{"compound": "tetragonal HfN2S2Y2", "space_group": "I4/mmm", "method": "r²SCAN", "harmonic average of the effective mass of holes over crystal directions [m_0]": 0.361}
{"compound": "BaAl2Ti2O8", "space_group": "P-3", "method": "LAK", "harmonic average of the effective mass of holes over crystal directions [m_0]": 3.872}
{"compound": "monoclinic tetrafluorogermane", "space_group": "C2/c", "method": "rVV10", "remark": "doubtful", "harmonic average of the effective mass of holes over crystal directions [m_0]": 8.375}
{"compound": "C4H8N2O2Se", "space_group": "P-1", "method": "LDA", "harmonic average of the effective mass of holes over crystal directions [m_0]": 3.603}
{"compound": "rhombohedral Pb4Se3SnTe2", "space_group": "R-3m", "method": "r2SCAN+rVV10", "remark": "doubtful", "harmonic average of the effective mass of holes over crystal directions [m_0]": 0.103}
{"compound": "tetragonal BrCl5Cs2Ni", "space_group": "I4mm", "system": "under biaxial strain of -1.2% in the (001) plane", "method": "MS0", "remark": "doubtful", "harmonic average of the effective mass of holes over crystal directions [m_0]": 2.052}
{"compound": "monoclinic C4H9PO4Se", "space_group": "Pc", "method": "r2SCAN+D3(BJ)", "harmonic average of the effective mass of holes over crystal directions [m_0]": 1.474}
{"compound": "orthorhombic BaSeSr3Te3", "space_group": "Amm2", "system": "under biaxial strain of +1% in the (010) plane", "method": "mTASK", "harmonic average of the effective mass of holes over crystal directions [m_0]": 0.537}
{"compound": "trigonal Pb2SSe3Sn2", "space_group": "P3m1", "system": "pressure: 1.5 GPa", "method": "r²SCAN", "harmonic average of the effective mass of holes over crystal directions [m_0]": 0.275}
{"compound": "orthorhombic Ge4MnSe5", "space_group": "Immm", "method": "r²SCAN", "remark": "doubtful: the gap is so narrow that the bands may be inverted", "harmonic average of the effective mass of holes over crystal directions [m_0]": 0.063}
{"compound": "monoclinic Bi3S3Sb", "space_group": "P21/m", "method": "PBEsol", "harmonic average of the effective mass of holes over crystal directions [m_0]": 0.145}
{"compound": "triclinic C38H52N2Se2", "space_group": "P-1", "method": "r2SCAN+D3(BJ)", "remark": "doubtful: the cell isn't fully relaxed", "harmonic average of the effective mass of holes over crystal directions [m_0]": 1.616}
{"compound": "trigonal Al3F4InS4", "space_group": "P3m1", "method": "rVV10", "harmonic average of the effective mass of holes over crystal directions [m_0]": 2.069, "shear modulus (VRH average) [GPa]": 16.32, "VRH Young's modulus [GPa]": 42.73, "C11 [GPa]": 87.98, "C12 [GPa]": 35.97}
{"compound": "Al3B4N7", "space_group": "R3m", "system": "+0.5% uniaxial strain along [11-20]", "method": "r²SCAN", "harmonic average of the effective mass of holes over crystal directions [m_0]": 0.869, "strain energy Es [meV per atom]": 0.211, "σ (uniaxial, tension positive) [GPa]": 2.001}
{"compound": "fergusonite yttrium orthoniobate", "system": "applied [100]–[010] shear of +1.12%", "method": "LDA", "harmonic average of the effective mass of holes over crystal directions [m_0]": 1.706}
{"compound": "triclinic C4H4GaI3N2", "space_group": "P-1", "system": "under biaxial strain of -2.4% in the (010) plane", "method": "HSE06+D3(BJ)", "remark": "doubtful", "harmonic average of the effective mass of holes over crystal directions [m_0]": 1.702}
{"compound": "cubic I6Rb2Se", "space_group": "Fm-3m", "method": "PBEsol", "remark": "doubtful", "harmonic average of the effective mass of holes over crystal directions [m_0]": 0.701}
{"compound": "monoclinic ordered ZrS1.5Se0.5", "space_group": "Pm", "method": "revTPSS", "harmonic average of the effective mass of holes over crystal directions [m_0]": 0.720}
{"compound": "orthorhombic CaPb2Te3", "space_group": "Immm", "method": "BLYP", "harmonic average of the effective mass of holes over crystal directions [m_0]": 0.178}
{"compound": "triclinic C26H26Cl2N2S3", "space_group": "P-1", "method": "r2SCAN+D3(BJ)", "remark": "doubtful", "harmonic average of the effective mass of holes over crystal directions [m_0]": 6.245}
{"compound": "rhombohedral magnesium thioaluminate", "space_group": "R-3m", "method": "vdW-DF3-opt2", "harmonic average of the effective mass of holes over crystal directions [m_0]": 0.919}
{"compound": "cubic krypton", "space_group": "Im-3m", "method": "SCAN", "remark": "doubtful", "harmonic average of the effective mass of holes over crystal directions [m_0]": 2.960}
{"compound": "monoclinic AlB2N3", "space_group": "C2/m", "system": "pressure: 0.5 GPa", "method": "vdW-DF", "remark": "doubtful", "harmonic average of the effective mass of holes over crystal directions [m_0]": 1.082}
{"compound": "YInOS2", "space_group": "P4/nmm", "method": "PBEsol", "harmonic average of the effective mass of holes over crystal directions [m_0]": 0.671}